Relaxed structures from a DFT study of these cases:
- pseudomorphic Mg on bare cubic TaN(100)
- Mg (P63/mmc)

They can include metastable forms and reference structures, such as a clean host or a free molecule. Learned potentials proposed many of the starting structures, and made any amorphous part.

Whole layers (MgN3Ta3), relaxed in r2SCAN+rVV10 with the first 2 atoms held:
7
Lattice="3.1022 0 0 0 3.1022 0 0 0 26.5" pbc="T T F"
Ta 0 0 2
N 1.551 1.551 2
Ta 1.968 1.968 4.19
N 0.436 0.436 4.597
N 1.978 1.978 6.386
Ta 0.411 0.411 6.784
Mg 1.969 1.969 8.768

Whole layers (MgN3Ta3), relaxed in r2SCAN+rVV10 with the first 2 atoms held:
7
Lattice="3.1022 0 0 0 3.1022 0 0 0 26.5" pbc="T T F"
Ta 0 0 2
N 1.551 1.551 2
N 0.001 0 4.052
Ta 1.552 1.551 4.318
Ta 0.001 3.101 6.36
N 1.552 1.55 6.571
Mg 1.552 1.55 8.731

Whole layers (MgN3Ta3), relaxed in r2SCAN+rVV10 with the first 2 atoms held:
7
Lattice="3.1022 0 0 0 3.1022 0 0 0 26.5" pbc="T T F"
Ta 0 0 2
N 1.551 1.551 2
Ta 1.136 1.966 4.187
N 2.667 0.434 4.592
N 1.126 1.976 6.384
Ta 2.694 0.408 6.782
Mg 1.135 1.967 8.765

Whole layers (MgN3Ta3), relaxed in PBEsol with the first 2 atoms held:
7
Lattice="3.1022 0 0 0 3.1022 0 0 0 26.5" pbc="T T F"
Ta 0 0 2
N 1.551 1.551 2
N 3.1 3.1 4.094
Ta 1.55 1.55 4.214
Ta 0.001 0.001 6.311
N 1.553 1.553 6.427
Mg 1.552 1.552 8.621

Whole layers (MgN3Ta3), relaxed in PBEsol with the first 2 atoms held:
7
Lattice="3.1022 0 0 0 3.1022 0 0 0 26.5" pbc="T T F"
Ta 0 0 2
N 1.551 1.551 2
Ta 1.908 1.908 4.115
N 0.368 0.368 4.421
N 1.887 1.887 6.29
Ta 0.31 0.31 6.644
Mg 1.877 1.877 8.656

Whole layers (MgN3Ta3), relaxed in rev-vdW-DF2 with the first 2 atoms held:
7
Lattice="3.1022 0 0 0 3.1022 0 0 0 26.5" pbc="T T F"
Ta 0 0 2
N 1.551 1.551 2
N 0 0 4.1
Ta 1.551 1.551 4.27
Ta 0 0 6.363
N 1.551 1.551 6.515
Mg 1.551 1.551 8.727

Whole layers (MgN3Ta3), relaxed in rev-vdW-DF2 with the first 2 atoms held:
7
Lattice="3.1022 0 0 0 3.1022 0 0 0 26.5" pbc="T T F"
Ta 0 0 2
N 1.551 1.551 2
Ta 1.946 1.946 4.261
N 0.415 0.415 4.731
N 1.958 1.958 6.487
Ta 0.394 0.394 6.882
Mg 1.951 1.951 8.924

Whole layers (MgN3Ta3), relaxed in RPBE with the first 2 atoms held:
7
Lattice="3.1022 0 0 0 3.1022 0 0 0 26.5" pbc="T T F"
Ta 0 0 2
N 1.551 1.551 2
N 0 0 4.053
Ta 1.551 1.551 4.513
Ta 0 0 6.654
N 1.551 1.551 6.843
Mg 1.551 1.551 9.098

Whole layers (MgN3Ta3), relaxed in RPBE with the first 2 atoms held:
7
Lattice="3.1022 0 0 0 3.1022 0 0 0 26.5" pbc="T T F"
Ta 0 0 2
N 1.551 1.551 2
Ta 1.919 1.919 4.325
N 0.382 0.382 4.852
N 1.931 1.931 6.602
Ta 0.373 0.373 7.007
Mg 1.927 1.927 9.104

Whole layers (Mg2N3Ta3), relaxed in r2SCAN+rVV10 with the first 2 atoms held:
8
Lattice="3.1022 0 0 0 3.1022 0 0 0 26.5" pbc="T T F"
Ta 0 0 2
N 1.551 1.551 2
Ta 1.956 1.956 4.16
N 0.42 0.42 4.524
N 1.956 1.956 6.347
Ta 0.379 0.379 6.738
Mg 1.937 1.937 8.777
Mg 0.379 0.379 11.057

Whole layers (Mg2N3Ta3), relaxed in r2SCAN+rVV10 with the first 2 atoms held:
8
Lattice="3.1022 0 0 0 3.1022 0 0 0 26.5" pbc="T T F"
Ta 0 0 2
N 1.551 1.551 2
N 0 0 4.052
Ta 1.551 1.551 4.323
Ta 0 0 6.369
N 1.552 1.552 6.577
Mg 1.552 1.552 8.751
Mg 0.001 0.001 11.028

Whole layers (Mg2N3Ta3), relaxed in PBEsol with the first 2 atoms held:
8
Lattice="3.1022 0 0 0 3.1022 0 0 0 26.5" pbc="T T F"
Ta 0 0 2
N 1.551 1.551 2
N 0 0 4.081
Ta 1.551 1.551 4.232
Ta 3.1 3.1 6.308
N 1.549 1.549 6.462
Mg 1.549 1.549 8.663
Mg 3.1 3.1 10.95

Whole layers (Mg2N3Ta3), relaxed in rev-vdW-DF2 with the first 2 atoms held:
8
Lattice="3.1022 0 0 0 3.1022 0 0 0 26.5" pbc="T T F"
Ta 0 0 2
N 1.551 1.551 2
N 0 0 4.088
Ta 1.551 1.551 4.292
Ta 0.001 0.001 6.378
N 1.552 1.552 6.545
Mg 1.552 1.552 8.759
Mg 0.001 0.001 11.076

Whole layers (Mg2N3Ta3), relaxed in rev-vdW-DF2 with the first 2 atoms held:
8
Lattice="3.1022 0 0 0 3.1022 0 0 0 26.5" pbc="T T F"
Ta 0 0 2
N 1.551 1.551 2
Ta 1.94 1.94 4.215
N 0.407 0.407 4.626
N 1.94 1.94 6.425
Ta 0.363 0.363 6.812
Mg 1.921 1.921 8.893
Mg 0.366 0.366 11.259

Whole layers (Mg2N3Ta3), relaxed in RPBE with the first 2 atoms held:
8
Lattice="3.1022 0 0 0 3.1022 0 0 0 26.5" pbc="T T F"
Ta 0 0 2
N 1.551 1.551 2
N 3.101 3.101 4.078
Ta 1.55 1.55 4.419
Ta 3.1 3.1 6.535
N 1.549 1.549 6.723
Mg 1.545 1.545 8.988
Mg 3.095 3.095 11.367

Whole layers (Mg2N3Ta3), relaxed in RPBE with the first 2 atoms held:
8
Lattice="3.1022 0 0 0 3.1022 0 0 0 26.5" pbc="T T F"
Ta 0 0 2
N 1.551 1.551 2
Ta 1.928 1.928 4.316
N 0.393 0.393 4.824
N 1.939 1.939 6.579
Ta 0.373 0.373 6.988
Mg 1.924 1.924 9.136
Mg 0.365 0.365 11.557

Whole layers (Mg3N3Ta3), relaxed in r2SCAN+rVV10 with the first 2 atoms held:
9
Lattice="3.1022 0 0 0 3.1022 0 0 0 26.5" pbc="T T F"
Ta 0 0 2
N 1.551 1.551 2
Ta 1.948 1.948 4.158
N 0.412 0.412 4.527
N 1.948 1.948 6.354
Ta 0.37 0.37 6.732
Mg 1.927 1.927 8.788
Mg 0.359 0.359 11.101
Mg 1.905 1.905 13.331

Whole layers (Mg3N3Ta3), relaxed in r2SCAN+rVV10 with the first 2 atoms held:
9
Lattice="3.1022 0 0 0 3.1022 0 0 0 26.5" pbc="T T F"
Ta 0 0 2
N 1.551 1.551 2
N 0 0 4.053
Ta 1.551 1.551 4.318
Ta 0 0 6.365
N 1.551 1.551 6.565
Mg 1.551 1.551 8.736
Mg 0 0 11.03
Mg 1.551 1.551 13.319

Whole layers (Mg3N3Ta3), relaxed in PBEsol with the first 2 atoms held:
9
Lattice="3.1022 0 0 0 3.1022 0 0 0 26.5" pbc="T T F"
Ta 0 0 2
N 1.551 1.551 2
N 3.1 3.1 4.08
Ta 1.549 1.549 4.23
Ta 3.1 3.1 6.306
N 1.549 1.549 6.455
Mg 1.549 1.549 8.654
Mg 3.1 3.1 10.973
Mg 1.549 1.549 13.272

Whole layers (Mg3N3Ta3), relaxed in rev-vdW-DF2 with the first 2 atoms held:
9
Lattice="3.1022 0 0 0 3.1022 0 0 0 26.5" pbc="T T F"
Ta 0 0 2
N 1.551 1.551 2
N 0 0 4.087
Ta 1.551 1.551 4.288
Ta 0 0 6.375
N 1.552 1.552 6.538
Mg 1.552 1.552 8.748
Mg 0.001 0.001 11.082
Mg 1.553 1.553 13.42

Whole layers (Mg3N3Ta3), relaxed in rev-vdW-DF2 with the first 2 atoms held:
9
Lattice="3.1022 0 0 0 3.1022 0 0 0 26.5" pbc="T T F"
Ta 0 0 2
N 1.551 1.551 2
Ta 1.919 1.919 4.187
N 0.384 0.384 4.562
N 1.917 1.917 6.394
Ta 0.339 0.339 6.772
Mg 1.898 1.898 8.868
Mg 0.331 0.331 11.251
Mg 1.878 1.878 13.543

Whole layers (Mg3N3Ta3), relaxed in RPBE with the first 2 atoms held:
9
Lattice="3.1022 0 0 0 3.1022 0 0 0 26.5" pbc="T T F"
Ta 0 0 2
N 1.551 1.551 2
N 0 0 4.083
Ta 1.551 1.551 4.398
Ta 0 0 6.511
N 1.551 1.551 6.691
Mg 1.55 1.55 8.954
Mg 3.101 3.101 11.361
Mg 1.55 1.55 13.752

Whole layers (Mg3N3Ta3), relaxed in RPBE with the first 2 atoms held:
9
Lattice="3.1022 0 0 0 3.1022 0 0 0 26.5" pbc="T T F"
Ta 0 0 2
N 1.551 1.551 2
Ta 1.923 1.923 4.301
N 0.388 0.388 4.793
N 1.934 1.934 6.566
Ta 0.365 0.365 6.967
Mg 1.917 1.917 9.128
Mg 0.347 0.347 11.582
Mg 1.893 1.893 13.921
